DFT results

| compound | symmetry | case | theory | energy cost of the most favourable interchange of one calcium atom and one thorium atom [eV] |
|---|---|---|---|---|
| CaTh₃As₄ | Pm-3m, No. 221 | elements: Ca and Th | r²SCAN | 0.28 |